RPBE run on single O atom adsorbed on the bare Ta-terminated θ-TaN(0001) surface (remark: not checked against measurements) finished: adatom binding energy relative to the free atom (negative = bound) = -7.914 eV